{"formula": "Na5HCl3F", "sg": "Cm", "xc": "SevenNet-0+D3(BJ) (machine-learned potential)", "B0 [GPa]": 27}
{"formula": "Ba5Au2Bi", "sg": "Fmmm", "case": "rubidium substitutional on barium (14-fold site), 1/20 substitution", "xc": "HSE06", "ΔE_sub [eV]": 0.48}
{"formula": "Hf4ZrCN4", "sg": "I4mm", "case": "neutral carbon vacancy defect, pure-element reservoirs, 50-atom supercell", "xc": "optPBE-vdW", "remark": "doubtful: it includes the strain energy of another functional's geometry", "E_f [eV]": 2.05}
{"formula": "CdCN2", "sg": "R-3m", "case": "manganese substitutional on cadmium, 1/13 substitution", "xc": "HSE06", "calculated maximum gap around the Fermi energy [eV]": 3.312, "calculated highest occupied to lowest unoccupied eigenvalue gap [eV]": 3.312, "total magnetic moment per cell [μB]": 5, "maximum local spin moment [μB]": 4.468}